First-principles data

SiN(CH3)2 adsorbed on Si-terminated t-MoSi2(112) / rev-vdW-DF2 (remark: some starts fell apart, so it may be short-lived) / net Bader charge on the adsorbate -0.33 e / work function change on adsorption (one adsorbate per 1.24 nm²) -0.60 eV / highest harmonic wavenumber of the adsorbate 3017 cm-1
XeF2 on hydroxylated α-quartz SiO2(0001) with 9.7 geminal (Q2) silanols per nm², molecular adsorption, coverage 0.70 nm⁻² / r²SCAN+rVV10 / net Bader charge on the adsorbate 0.00 e / vacuum level shift on adsorption -0.04 eV
Ru(acac)3 adsorbed on amorphous Al2O3 with 7.2 OH per nm², molecular adsorption, coverage 0.45 nm⁻² / r²SCAN+rVV10 (remark: partly dissociated, with a bond stretched by over 18%; one small patch, and a learned potential made the glass; the surface is metastable, as it has a lower form; a bond of the surface opens) / net Bader charge on the adsorbate -0.14 e / vacuum level shift on adsorption -1.02 eV / magnitude of the adsorbate's Hirshfeld spin moment 0.96 μB
SiH3(NMe2) adsorbed on amorphous InGaZnO4 with 6.9 OH per nm², molecular adsorption, coverage 0.86 nm⁻² / r²SCAN+rVV10 (remark: partly dissociated, with a bond stretched by over 18%; one small patch, and a learned potential made the glass; the surface is metastable, as it has a lower form) / net Bader charge on the adsorbate 0.23 e / vacuum level shift on adsorption -0.17 eV
TaCl5 adsorbed on hydroxylated m-HfO2(-111), 2.3 terminal + 2.3 bridging OH nm⁻², molecular adsorption, coverage 0.76 nm⁻² / r²SCAN+rVV10 (remark: a bond of the surface opens) / net Bader charge on the adsorbate -0.28 e / vacuum level shift on adsorption 0.62 eV
Ir(211) with adsorbed CHCHCHCHCCHO / rev-vdW-DF2 / net Bader charge on the adsorbate -0.63 e / work function change on adsorption (one adsorbate per 1.09 nm²) -0.88 eV / highest harmonic wavenumber of the adsorbate 3064 cm-1
COOH on Si-terminated NbSi2(10-12) / rev-vdW-DF2 / net Bader charge on the adsorbate -0.88 e / work function change on adsorption (one adsorbate per 1.53 nm²) -0.02 eV / highest harmonic wavenumber of the adsorbate 3508 cm-1
CH2CCC adsorbed on the (111) face of NiSi terminated by both nickel and silicon and already bearing 13.0 silicon adatoms per square nanometer, A = 1.16 nm² / rev-vdW-DF2 (remark: the surface itself rearranges) / net Bader charge on the adsorbate -3.32 e / work function change on adsorption -0.04 eV / highest harmonic wavenumber of the adsorbate 2967 cm-1
O-precovered Ru(0001) (13.8 O per nm²) with adsorbed CH3CO, A = 1.02 nm² / rev-vdW-DF2 / net Bader charge on the adsorbate 0.13 e / work function change on adsorption -0.62 eV / highest harmonic wavenumber of the adsorbate 3047 cm-1
Ta(NH2)I3 adsorbed on N-terminated ε-TaN(10-11) / rev-vdW-DF2 (remark: some starts fell apart, so it may be short-lived) / net Bader charge on the adsorbate -0.55 e / work function change on adsorption (one adsorbate per 1.12 nm²) -0.14 eV / highest harmonic wavenumber of the adsorbate 3427 cm-1
acetone adsorbed on bare C54-TiSi2(001), molecular adsorption, coverage 0.64 nm⁻² / r²SCAN+rVV10 (remark: the thin slab distorts; the surface is metastable, as it has a lower form) / net Bader charge on the adsorbate -1.51 e / work function change on adsorption -0.22 eV
CH2C(CH)NC(CH3)NC(CH2)CH2 adsorbed on Ni-terminated δ-Ni2Si(100) (axes b < a < c) / rev-vdW-DF2 / net Bader charge on the adsorbate -1.33 e / work function change on adsorption (one adsorbate per 1.57 nm²) -0.79 eV / highest harmonic wavenumber of the adsorbate 3128 cm-1